Computed values

HSE06 on r²SCAN geometries predicts that an O atom (neighbours In at 2.09 Å (which has 5 O), In at 2.20 Å (6 O), In at 2.36 Å (5 O), In at 2.50 Å (6 O); 3.47 Å from the defect) at an O vacancy holding one H (charge 0; as H on metal; the missing O was bonded to 1 In, 1 Ga and 2 Zn; nearest metals Zn at 1.7 Å, In at 2.1 Å, Ga at 2.3 Å, Zn at 2.4 Å and In at 3.4 Å) in InGaZnO4 (amorphous, quench rate = 270 K/ps) (remark: not checked against measurements; a learned potential made the glass; it may ionize in a larger cell; this form is never the stable one in HSE06) has a contact hyperfine parameter for O-17 of -47.8 MHz, a smallest-magnitude principal value of the ¹⁷O hyperfine tensor of -39.4 MHz, an intermediate-magnitude principal value of the ¹⁷O hyperfine tensor of -39.6 MHz and a ¹⁷O hyperfine coupling Azz (largest-magnitude principal value) of -64.6 MHz.